Calculations on F_i in amorphous InGaZnO$_4$ generated with a cooling rate of 3 K/ps (site where it relaxes to a fluoride ion in the -1 charge state, F coordinated to Ga (1.94 Å) and In (2.17 Å), Fermi level at the CBM, relative to ½F$_2$) with DD-PBE0 (remark: a learned potential made the glass; not checked against measurements; one site in one model; includes a lasting rearrangement of the glass) yield an energy required to form the defect in charge state -1 of -3.53 eV. Calculations on yttrium- and titanium-doped Pca2_1 ZrO$_2$ with the two dopants on 6.25% and 3.12% of the cation sites respectively and 1.56% of the O sites vacant for charge compensation (at zero stress, single quasirandom Zr$_{29}$Y$_2$TiO$_{63}$ supercell without domain walls, tensor axes: 1 long axis, 3 along P (P = 0 in fluorite)) with DFT (r2SCAN) (remark: not checked against measurements) yield an elastic constant C$_{11}$ of 312 GPa, an elastic constant C$_{22}$ of 367 GPa, an elastic constant C$_{33}$ of 372 GPa, an elastic constant C$_{23}$ of 120 GPa, an elastic constant C$_{13}$ of 93 GPa and an elastic constant C$_{12}$ of 119 GPa. With ωB97X-D3(BJ), we obtain for gaseous WO2(NMe2)2⁺ (doublet, cation of: bis(dimethylamido)dioxotungsten) a lowest Hirshfeld spin population (N$_α$ − N$_β$) of one dimethylamido ligand of 0.22 and a maximum integrated Hirshfeld spin density on one dimethylamino group of 0.85. With LDA + Kubo-Greenwood on PBEsol geometries, we obtain for randomly placed Al vacancies in NiAl (Pm-3m) (6.1 per 100 lattice sites, or 12% of the Al sites, atoms at rest, averaged over directions) (remark: not checked against measurements) a ρ$_{res}$ of 21.8 uOhm cm and a residual resistivity per unit defect concentration of 3.6 μΩ cm per % of sites. Calculations on Sb incorporated on the Al sublattice in alpha-aluminium oxide (R$\bar{3}$c, no. 167) (charge +1, spin 1/2, about C3 symmetry, nucleus: Al with 6 O at 1.81 to 1.98 Å, 2.93 Å from the atom with the most spin, mean of 3 alike) with hybrid DFT (HSE06) (remark: this charge is never the stable one; the isotropic part lacks core polarization) yield a ²⁷Al Fermi contact coupling A$_{iso}$ of -3.89 MHz and a b(²⁷Al) = (A$_∥$ − A$_{iso}$)/2 of 0.37 MHz. With DFT (LDA), we obtain for WS$_2$ (5 ML, AbA BcB AbA BaB AcA stacking) (site order: bottom to top, uppercase = anion) (remark: not checked against measurements; the LDA lacks long-range dispersion) an interlayer binding energy per unit area per interface of 12.24 meV Å⁻². Calculations on Ca on Si's site paired with one Si vacancy in CaSi2 (R-3m) with PBEsol + transition-state theory with r²SCAN vibrations (remark: the same calculation in r2SCAN missed its lab check on diffusion in compounds; a lower path may exist) yield a log₁₀(D$_d$ / cm² s⁻¹) of the defect itself at 300 °C, perpendicular to the c axis of -21.8. Calculations on amorphous indium zinc oxide with In:Zn = 1:5 with hybrid DFT (HSE06) (remark: a learned potential made the glass; this method's gaps are too narrow, to judge by measurements; larger cells give narrower gaps) yield a calculated E$_g$ with tail states of 2.04 eV.